Calculated properties

Crystal  Case  Functional  Remark  Result
a shorted capacitor of tetragonal (P4mm) BaTiO3 (001) between SrO-ended SrRuO3(001) electrodes  17 cation planes thick, ending in TiO2, at -0.6% biaxial strain, cubic perovskite SrRuO3 strained to fit the film, abrupt single-domain model  PBEsol on r²SCAN+rVV10 geometries  the same calculation in HSE06 missed its lab check; sensitive to spin; a band edge may be pinned at the Fermi level  electron barrier Φ_e at the interface with negative bound polarization charge 0.90 eV; E_C − E_F at the interface that the polarisation points towards 0.10 eV; hole injection barrier at the electrode from which the polarization points away 0.92 eV; hole Schottky barrier height with polarization pointing toward the interface 1.71 eV
amorphous Ga2O3  O atom (bonded to 3 Ga at 1.85 to 1.98 Å), defect-free, quenched sample 1  HSE06 on r²SCAN geometries  such values missed their lab check; a learned potential made the glass  C_Q (e²qQ/h) of ¹⁷O -4.87 MHz